[GAM] NbYSi (P4/nmm), tantalum substituting for niobium, 1 in 8: density of states within about 0.4 eV of the Fermi level = 0.794 states/eV per atom
[TM] TlHSnF6 (P1), antimony substituting for tin, 1 in 4 (remark: doubtful: it includes the strain energy of another functional's geometry): substitution energy = 1.52 eV
[HSE06] NbLaBa2O6 (P21/c), neutral oxygen vacancy defect (site 3 of 3), 40-atom cell (remark: doubtful: the moment doesn't fit the electron count, so bands are partly filled on this k-mesh): computed widest gap near the Fermi level = 3.253 eV, computed gap between filled and empty levels = 0.000 eV, net spin moment of the cell = 1 μB, largest spin moment on one atom = 0.069 μB
[vdW-DF] TaLaN2O (Pbcm), (010) slab, 5.6 Å film (remark: doubtful: it includes the strain energy of another functional's geometry): surface energy = 1.41 J/m²
[r2SCAN] Ga4PdNiCo4Ir2Mn4 (I-42m): formation energy = -0.42 eV per atom
[HSE12s] ReMo3TaS10 (Cm): computed band gap = 0.46 eV
[vdW-DF3-opt2] AlB2-type MoB2, nitrogen substituting for boron, 12.5% N: density of states within about 0.4 eV of the Fermi level = 0.353 states/eV per atom
[PBEsol] Zn10YCa (Pmmm), neutral native calcium interstitial, 24-atom cell, from the pure elements: formation energy = 2.42 eV
[EAM (force field)] Ni2Pt3Co2Fe (P4mm) (remark: doubtful: it relaxed to a cell whose proportions differ from the given one's by over 8%): shear modulus (Hill average) = 56.06 GPa, Young's modulus (Hill average) = 154.7 GPa, elastic constant C11 = 285.1 GPa, elastic constant C12 = 189.9 GPa, elastic constant C13 = 204.9 GPa, elastic constant C33 = 210.8 GPa
[r2SCAN] Nb3S4 (P63/m), Ta substituting for Nb, 1 in 12: substitution energy = 0.34 eV
[r2SCAN] FeGa3 (P42/mnm), Ta substituting for Fe, 1 in 8 (remark: doubtful): net spin moment of the cell = 1 μB, largest spin moment on one atom = 1.337 μB
[MS-B86bl] SnPd4Sr2Sb3 (P-4m2), neutral interstitial oxygen, 30-atom cell, from the pure elements (remark: doubtful: it includes the strain energy of another functional's geometry): formation energy = -1.58 eV